Calculated properties

r2SCAN+U+rVV10 run on orthorhombic MnI2 (manganese iodide) [Pnnm, No. 58] finished: energy gain of the most stable altermagnetic configuration over the lowest non-altermagnetic one = 8.7 meV per magnetic atom
DFT-r2SCAN run on tetragonal TiRuO4 (titanium ruthenium oxide) [I41md, No. 109] finished: energy gain of the most stable altermagnetic configuration over the lowest non-altermagnetic one = 63.0 meV per magnetic atom, average altermagnetic (AM) splitting of opposite-spin bands = 0.215 eV, maximal altermagnetic spin-splitting energy = 0.66 eV, spin polarisation of the current along its most favourable direction = 16 %
DFT-r2SCAN run on orthorhombic Mn2Os intermetallic [Pnma, No. 62] finished: energy gain of the most stable altermagnetic configuration over the lowest non-altermagnetic one = 12.5 meV per magnetic atom, average altermagnetic (AM) splitting of opposite-spin bands = 0.049 eV, maximal altermagnetic spin-splitting energy = 0.41 eV, spin polarisation of the current along its most favourable direction = 10 %
DFT-r2SCAN run on Mn7Rh3 [I41md] finished: energy gain of the most stable altermagnetic configuration over the lowest non-altermagnetic one = 8.6 meV per magnetic atom, average altermagnetic (AM) splitting of opposite-spin bands = 0.097 eV, maximal altermagnetic spin-splitting energy = 0.98 eV, spin polarisation of the current along its most favourable direction = 16 %
PBE+U run on monoclinic AgCoF5 (silver cobalt fluoride) [C2/c, No. 15] finished: energy gain of the most stable altermagnetic configuration over the lowest non-altermagnetic one = 36.4 meV per magnetic atom, average altermagnetic (AM) splitting of opposite-spin bands = 0.014 eV, maximal altermagnetic spin-splitting energy = 0.07 eV
r2SCAN+U run on rhodochrosite (MnCO3) [R-3c] finished: energy gain of the most stable altermagnetic configuration over the lowest non-altermagnetic one = 3.5 meV per magnetic atom
r2SCAN+U run on Ni7O8 [Fm-3m] finished: energy gain of the most stable altermagnetic configuration over the lowest non-altermagnetic one = -77.8 meV per magnetic atom, average altermagnetic (AM) splitting of opposite-spin bands = 0.000 eV, maximal altermagnetic spin-splitting energy = 0.00 eV, spin polarisation of the current along its most favourable direction = 0.0 %
DFT-r2SCAN run on monoclinic MnFeSiN3 [Cc, No. 9] finished: energy gain of the most stable altermagnetic configuration over the lowest non-altermagnetic one = 3.1 meV per magnetic atom, average altermagnetic (AM) splitting of opposite-spin bands = 0.053 eV, maximal altermagnetic spin-splitting energy = 0.24 eV
DFT-r2SCAN run on NaEuAsS4 [Ama2] finished: energy gain of the most stable altermagnetic configuration over the lowest non-altermagnetic one = -0.9 meV per magnetic atom, average altermagnetic (AM) splitting of opposite-spin bands = 0.000 eV, maximal altermagnetic spin-splitting energy = 0.00 eV, spin polarisation of the current along its most favourable direction = 0.0 %
BEEF-vdW run on rhombohedral CaReO3 (calcium rhenium oxide) [R-3c, No. 167] finished: energy gain of the most stable altermagnetic configuration over the lowest non-altermagnetic one = 155.1 meV per magnetic atom, maximal altermagnetic spin-splitting energy = 0.15 eV
DFT-r2SCAN run on MnFeO2(OH)2 [Fdd2] finished: energy gain of the most stable altermagnetic configuration over the lowest non-altermagnetic one = 8.6 meV per magnetic atom, maximal altermagnetic spin-splitting energy = 0.49 eV
DFT-r2SCAN run on tetragonal CsMn2SbS [I4mm, No. 107] finished: energy gain of the most stable altermagnetic configuration over the lowest non-altermagnetic one = 1.0 meV per magnetic atom, average altermagnetic (AM) splitting of opposite-spin bands = 0.300 eV, maximal altermagnetic spin-splitting energy = 0.70 eV
DFT-r2SCAN run on NH4FeS2 [I-42d] finished: energy gain of the most stable altermagnetic configuration over the lowest non-altermagnetic one = 91.9 meV per magnetic atom, maximal altermagnetic spin-splitting energy = 0.20 eV
DFT-r2SCAN run on tetragonal K3Mn2P2F [P4/nmm, No. 129] finished: energy gain of the most stable altermagnetic configuration over the lowest non-altermagnetic one = 0.0 meV per magnetic atom, average altermagnetic (AM) splitting of opposite-spin bands = 0.023 eV, maximal altermagnetic spin-splitting energy = 0.13 eV